First-principles data

According to GGA-PBEsol, the band of the Hf-N stretch of N bonded to two C and Hf (mixed with the rock of CH3 bonded to N; symmetric N-C stretch of CH3 bonded to N; one mode per cell) at the reacting site after the step O-Hf(C5H5)(NMe2)2* → O-HfH(C5H5)(NMe2)* + MeN=CH2 (earlier: HfCp(NMe2)3 binds at O-H and loses NMe2 as HNMe2) on SiO₂(101) (α-cristobalite, 4.9 single silanols/nm²) (1.6 nm² cell) (remark: not checked against measurements; the product may have lower forms) has an infrared intensity (per cell, field normal to the surface) of 3.3 km/mol. According to rev-vdW-DF2, the band of the symmetric C-H stretch of CH3 bonded to O (3 modes per cell) at the reacting site after the step Si-H* + Hf(OMe)4 → Si-Hf(OMe)3* + MeOH on H-saturated Si(100)-2×1 (two H per dimer, one on each Si) (1.2 nm² cell) (remark: not checked against measurements; the product may have lower forms) has an infrared intensity (per cell, field normal to the surface) of 47 km/mol.